Simulation summary

According to LDA, t-Hf0.5Zr0.5O2:Sr (P42/nmc) with 6.25% Sr on the cation sublattice and 3.12% charge-compensating V_O on the O sublattice (-2% biaxial strain relative to the polar phase's (001) plane, lowest-energy orientation for this phase, one Hf15Zr15Sr2O62 SQS cell) (remark: the same calculation in r2SCAN+rVV10 missed its lab check; the tetragonal cell is distorted, and is tetragonal only on average) has a mean static relative permittivity at constant strain of 29.7, a static ε_zz at fixed strain (z along both the film normal and the fourfold axis) of 26.3, a lowest principal low-frequency permittivity at constant strain, electronic plus ionic of 23.9, an intermediate principal value of the clamped static dielectric tensor of 27.7 and a highest principal component of the static clamped-strain permittivity of 37.5.